Within r²SCAN+U, CaFe8In4V2O24 (space group C2/m) is found to have an incompressibility of 159 GPa. LiBe4N3 (space group P21) was studied in HSE, where its calculated bandgap energy equals 5.11 eV. Within r²SCAN+rVV10, Mg2(CH2O2N)(BO3) (space group C2) is found to have an incompressibility of 33 GPa. Within r²SCAN, CmCo3B2 (space group P6/mmm) is found to have a shear modulus of 129 GPa and a modulus of elasticity in tension of 320 GPa.